melt-quenched amorphous InGaZnO₄ (quench rate 3 K/ps), In atom (bonded to 5 O and 1 H; to 5 O without the defect; 2.44 Å from the defect) at an O vacancy holding one H (charge -1; as H on metal; the missing O was bonded to 1 In, 1 Ga and 2 Zn; nearest metals Ga at 1.7 Å, Zn at 1.9 Å, In at 2.4 Å, Zn at 2.5 Å and Ga at 3.5 Å); LAK on r2SCAN geometries (remark: such values missed their lab check, which had only other elements; a learned potential made the glass; it may ionize in a larger cell; metals trap two of the electrons, and in HSE06 such forms are almost never as stable as charge +1); ¹¹⁵In nuclear quadrupole coupling constant (C_Q): -210 MHz
SiBr₃CH₃(a) → SiBr₂CH₃(a) + Br(a) on the Si-terminated (101̄2) face of TaSi₂; harmonic transition-state theory on rev-vdW-DF2 (remark: this method missed its lab check on barriers); lg(k_fwd/s⁻¹) at 200 °C: 8.1; lg(k_fwd/s⁻¹) at 300 °C: 8.8; lg(k_fwd/s⁻¹) at 400 °C: 9.4; lg(k_rev/s⁻¹) at 300 °C, site-normalised, unit coverages: -1.0; log10 of the reactive sticking probability at 300 °C: -4.0
the gas-phase dissociation 2-C5F8 → CF3CCCF2 + CF3, parent molecule: octafluoro-2-pentyne; B2GP-PLYP-D3(BJ)//ωB97X-D3(BJ) (remark: not checked against measurements); dissociation energy at 0 K: 3.56 eV
amorphous In-Ga-Zn oxide (In:Ga:Zn = 5:1:3), Zn atom (bonded to 4 O; 3.51 Å from the defect) at an O vacancy (charge +2; the missing O was bonded to 2 In, 1 Ga and 1 Zn; nearest metals In at 2.3 Å, In at 2.3 Å, Zn at 2.5 Å, Ga at 2.9 Å and In at 3.3 Å); r²SCAN (remark: not checked against measurements; a learned potential made the glass; the structure isn't a minimum in HSE06; includes a lasting rearrangement of the glass; without the cell's charged background, about 0.2 eV higher per unit of positive charge; with the core hole its sign may differ); initial-state Zn 1s core-level shift (CLS) from the mean Zn binding energy in the defect-free film: 0.13 eV; initial-state Zn 1s core-level shift (CLS) from the same atom's binding energy in the pristine structure: 0.10 eV
amorphous Al2O3 with 7.2 OH per nm², reaction O-H* + MoO2Cl2 → O-MoO2Cl* + HCl at a full inhibitor layer of aniline (bound by aniline + OH* → C6H6N* + H2O; 4.5 per nm²), 1.11 nm² cell, gas at 10 Pa; transition-state theory on rev-vdW-DF2//r2SCAN+rVV10 (remark: not checked against measurements; an unconfirmed saddle; one patch of a glass that a learned potential made; the slab has a lower form; with estimated vibrations); common logarithm of the net per-site reaction rate in s⁻¹ at 250 °C, competition from other reactions ignored: -17.4; common logarithm of the net per-site reaction rate in s⁻¹ at 400 °C, competition from other reactions ignored: -13.6; common logarithm of the net per-site reaction rate in s⁻¹ at 550 °C, competition from other reactions ignored: -11.1
amorphous MoO3 with 4.1 OH per nm² (a model of molybdenum's native oxide) versus amorphous SiO2 with 4.1 OH per nm², initial uptake of tricarbonyl(trimethylenemethane)ruthenium after the inhibitor 3-hexyne (100 Pa; a full layer wherever it stays), precursor at 10 Pa; transition-state theory on optB88-vdW//r2SCAN+rVV10 (no better than guessing on published processes) (remark: r2SCAN+rVV10 missed its lab check on sticking probabilities; first steps on ideal surfaces, not a film's selectivity; one patch of a glass that a learned potential made; the limits are for a further step that takes 1 s or no time; the reference surface relaxed to a lower form; the slab has a lower form; this approach missed its lab check on selectivity; uptake on oxidised Mo is rough); lower limit of log10(uptake rate on oxidized Mo / uptake rate on SiO₂) at 250 °C: -11.3; lower limit of log10(uptake rate on oxidized Mo / uptake rate on SiO₂) at 350 °C: -9.3; log10 of the oxidized-Mo/SiO₂ uptake rate ratio, upper limit, at 250 °C: -9.1; log10 of the oxidized-Mo/SiO₂ uptake rate ratio, upper limit, at 350 °C: -5.3
La atom dissolved interstitially in amorphous SiOCN with 11% H content, q = +1, cell-to-cell mean; r²SCAN (remark: not checked against measurements; the glass is a bond-switching model; a lower path may be missing); Em (10 Å, from lowest-energy site): 3.81 eV
gaseous GaCl3(AsH3), name: (arsine)trichlorogallium; ωB97M-V without VV10//ωB97X-D3(BJ); total dipole moment: 5.58 D
aluminum arsenide, Be substitutional on Al (Be_{Al}), -1 charge state, excluding phonon scattering by free carriers; PBEsol (partly with r2SCAN force constants) + T-matrix and Boltzmann transport (remark: the same calculation in r2SCAN missed its lab check on dopants that give free carriers; the defect's scattering is probably a little low); defect concentration nd that lowers κL by 10% at room temperature: 4.2e+19 cm⁻³; defect concentration nd that lowers κL by 50% at room temperature: 7.2e+20 cm⁻³
amorphous indium gallium zinc oxide with an atomic ratio of In:Ga:Zn = 5:1:6, H atom (neighbours Zn at 1.72 Å (which has 3 O), Zn at 1.79 Å (3 O); nearest O at 2.58 and 2.65 Å) with the most spin in its sphere at interstitial H (charge 0; as H on metal; nearest metals Zn at 1.7 Å, Zn at 1.8 Å, Ga at 2.9 Å, In at 3.0 Å and Zn at 3.1 Å); LAK on r2SCAN geometries (remark: a learned potential made the glass; the structure isn't a minimum in HSE06; this form is never the stable one in HSE06); s-orbital spin population in the atom's PAW sphere: 0.115 electrons
rutile TiO2 with 1 Ge for Ti in 16 formula units, stress-free, space group Fmmm, the ideal rutile cell's axes a ≤ b, single domain at 0 K and fixed strain; PBEsol (remark: the same calculation in r2SCAN+rVV10 missed its lab check; a very soft mode makes the permittivity uncertain along one axis; functionals disagree over twofold along one direction; undoped rutile TiO2 comes out much too soft); lowest principal static k-value: 257; second-largest eigenvalue of the total (electronic + ionic) dielectric tensor: 260; largest principal component of the total (electronic + ionic) static dielectric tensor: 760
Co on Mo's site in free-standing monolayer 2H-MoS2; dielectric-dependent range-separated hybrid r2SCAN (remark: such values missed their lab check); E(1-/0) - E_VBM: 1.68 eV; E_CBM - E(1-/0): 1.07 eV; position of the 0/-1 defect transition level relative to E_vac: -4.98 eV; E(2-/1-) - E_VBM: 2.63 eV; E_CBM - E(2-/1-): 0.12 eV; position of the -1/-2 defect transition level relative to E_vac: -4.03 eV
HF + Ga(OH)₂(NH₂)(H₂O) → NH₃ + GaF(OH)₂(H₂O) (in water), 1 M undissociated species in pure water, implicit solvent only; LC-ωPBE-D3(BJ)/SMD//B3LYP-D4 (remark: checked against only a few measurements; the continuum hydrates HF too weakly); Gibbs free energy of reaction at 25 °C: 3.2 kJ mol⁻¹
Si0.5Ge0.5(100)-(2×1), with one H on each dimer atom, Si atom (in ClH2Si; bonded to 2 H and Cl, and to Si of the surface) of the adsorbed product of the step Si-H* + SiH2Cl2 → Si-SiH2Cl* + HCl, coverage 0.82 per nm²; HSE06 ΔSCF on r2SCAN+rVV10 geometries (remark: its lab check passed, but had no case like this; one random arrangement of the alloy; the product may have lower forms); Si 2p3/2 binding energy (referenced to the vacuum level of the adsorbate-free surface, calibrated to one measured line): 105.60 eV; ΔEB(Si 2p3/2) relative to the substrate line: 1.60 eV
(110) surface of molybdenum with a 2×1 superstructure of oxygen in threefold hollows at half-monolayer coverage, C atom (bonded to O and Ru) of intact adsorbed tricarbonyl(2,3-dimethylbutadiene)ruthenium, coverage 0.89 × 10¹⁴ cm⁻²; r2SCAN ΔSCF on r2SCAN+rVV10 geometries (remark: its lab check passed, but had no case like this; at best metastable, as a reacted form is lower); C 1s binding energy (referenced to the Fermi level, calibrated to one measured line): 286.55 eV
diamond cubic Si (Fd-3m), Sb on Si's site next to interstitial N, net spin 0 μB at charge +2 and 1 μB at charge +1; HISS (remark: this method missed its lab check); E(1+/2+) - E_VBM: 0.32 eV; E_CBM - E(1+/2+): 1.11 eV